Simulation summary

- ZnGaInO<sub>4</sub> in P2/m, H–Sn complex (H<sub>i</sub>–Sn<sub>Ga</sub>), with its cations ordered, net spin 1 μB at charge +1 and 0 μB at charge 0, in a metastable form at charge 0: hybrid DFT (HSE06) (remark: one charge is never the lowest (negative U); the pair isn't bound at some charges; from an extrapolated curve; such values missed their lab check) relaxation energy (charge 0, from the geometry of charge +1) 1.83 eV
- monoclinic HfO<sub>2</sub>, H–Zr complex (H<sub>i</sub>–Zr<sub>Hf</sub>), net spin 1 μB at charge 0 and 0 μB at charge -1, in a metastable form at charge 0: HISS (remark: one charge is never the lowest (negative U); such values missed their lab check) relaxation energy (charge 0, from the geometry of charge -1) 1.84 eV, relaxation energy (charge -1, from the geometry of charge 0) 2.17 eV
- diamond cubic Si in Fd-3m, interstitial Fe next to interstitial H, net spin 2 μB at charge +1 and 3 μB at charge 0, in a metastable form at charge 0: DFT (r2SCAN) (remark: from an extrapolated curve; such values missed their lab check) relaxation energy (charge 0, from the geometry of charge +1) 0.22 eV
- alpha-quartz SiO<sub>2</sub> in P3<sub>2</sub>21, interstitial Fe atom (Fe<sub>i</sub>), net spin 3 μB at charge +1 and 4 μB at charge 0, in a metastable form at charge 0: hybrid DFT (HSE06) (remark: such values missed their lab check) relaxation energy (charge +1, from the geometry of charge 0) 2.78 eV, Huang Rhys factor (charge +1, from the geometry of charge 0) 71, effective phonon energy (charge +1, along the +1/0 configuration coordinate) 36 meV, effective phonon energy (charge 0, along the +1/0 configuration coordinate) 30 meV, emission width at 0 K (hole capture at charge 0) 0.69 eV
- beta-Si3N4 in P63/m, Sc on Si's site, net spin 1 μB at charge 0 and 0 μB at charge -1: DD-r²SCAN (remark: such values missed their lab check) relaxation energy (charge 0, from the geometry of charge -1) 0.79 eV, Huang Rhys factor (charge 0, from the geometry of charge -1) 11, effective phonon energy (charge 0, along the 0/-1 configuration coordinate) 61 meV, relaxation energy (charge -1, from the geometry of charge 0) 0.94 eV, Huang Rhys factor (charge -1, from the geometry of charge 0) 12, effective phonon energy (charge -1, along the 0/-1 configuration coordinate) 70 meV
- α-Al<sub>2</sub>O<sub>3</sub>, interstitial Ir atom (Ir<sub>i</sub>), net spin 0 μB at charge +3 and 1 μB at charge +2, in a metastable form at charge +3: DD-r²SCAN (remark: the same atoms are lower as another defect; such values missed their lab check) relaxation energy (charge +3, from the geometry of charge +2) 2.03 eV, Huang Rhys factor (charge +3, from the geometry of charge +2) 27, effective phonon energy (charge +3, along the +3/+2 configuration coordinate) 69 meV, relaxation energy (charge +2, from the geometry of charge +3) 2.05 eV, Huang Rhys factor (charge +2, from the geometry of charge +3) 30, effective phonon energy (charge +2, along the +3/+2 configuration coordinate) 63 meV
- 4H-SiC, H–P complex (H<sub>i</sub>–P<sub>Si</sub>), on the quasi-cubic site of Si, net spin 0 μB at charge +2 and 1 μB at charge +1, in a metastable form at charge +1: DD-r²SCAN (remark: one charge is never the lowest (negative U); it has rearranged away from the named sites; the pair isn't bound at some charges; from an extrapolated curve; such values missed their lab check) relaxation energy (charge +1, from the geometry of charge +2) 1.06 eV
- ZrHfO<sub>4</sub> in Pc, Pt-for-Hf substitution (PtHf), net spin 0 μB at charge -2 and 1 μB at charge -3, in a metastable form at charge -2: HISS (remark: it has rearranged away from the named sites; one charge is never the lowest (negative U); such values missed their lab check) relaxation energy (charge -2, from the geometry of charge -3) 1.92 eV, Huang Rhys factor (charge -2, from the geometry of charge -3) 44, effective phonon energy (charge -2, along the -2/-3 configuration coordinate) 41 meV, relaxation energy (charge -3, from the geometry of charge -2) 1.89 eV, Huang Rhys factor (charge -3, from the geometry of charge -2) 61, effective phonon energy (charge -3, along the -2/-3 configuration coordinate) 28 meV
- monoclinic ZrO2 in P21/c, Re on Zr's site, net spin 2 μB at charge -1 and 1 μB at charge -2, in a metastable form at charge -1: DFT (r2SCAN) (remark: one charge is never the lowest (negative U); the spin is unsure; from an extrapolated curve; such values missed their lab check) relaxation energy (charge -2, from the geometry of charge -1) 0.73 eV, Huang Rhys factor (charge -2, from the geometry of charge -1) 23
- wurtzite GaN in P6<sub>3</sub>mc, Ge-for-N substitution (GeN), net spin 0 μB at charge +5 and 1 μB at charge +4, in a metastable form at charge +5: DD-r²SCAN (remark: it has rearranged away from the named sites; the same atoms are lower as another defect; one charge is never the lowest (negative U); an unsure charge correction; such values missed their lab check) relaxation energy (charge +5, from the geometry of charge +4) 0.64 eV, Huang Rhys factor (charge +5, from the geometry of charge +4) 20, effective phonon energy (charge +5, along the +5/+4 configuration coordinate) 27 meV, relaxation energy (charge +4, from the geometry of charge +5) 0.70 eV, Huang Rhys factor (charge +4, from the geometry of charge +5) 21, effective phonon energy (charge +4, along the +5/+4 configuration coordinate) 29 meV
- beta-Ga<sub>2</sub>O<sub>3</sub>, C-for-O substitution (CO), on the O site with 3 Ga neighbours at a mean 1.87 Å, net spin 1 μB at charge +5 and 0 μB at charge +4: HISS (remark: it has rearranged away from the named sites; the same atoms are lower as another defect; an unsure charge correction; such values missed their lab check) relaxation energy (charge +5, from the geometry of charge +4) 1.58 eV, relaxation energy (charge +4, from the geometry of charge +5) 2.49 eV
- Ge-I, O at a substitutional site (OGe), net spin 0 μB at charge 0 and 1 μB at charge -1: hybrid DFT (HSE06) (remark: it has rearranged away from the named sites; such values missed their lab check) relaxation energy (charge 0, from the geometry of charge -1) 0.11 eV, Huang Rhys factor (charge 0, from the geometry of charge -1) 9.9, effective phonon energy (charge 0, along the 0/-1 configuration coordinate) 11 meV, relaxation energy (charge -1, from the geometry of charge 0) 0.11 eV, Huang Rhys factor (charge -1, from the geometry of charge 0) 10, effective phonon energy (charge -1, along the 0/-1 configuration coordinate) 11 meV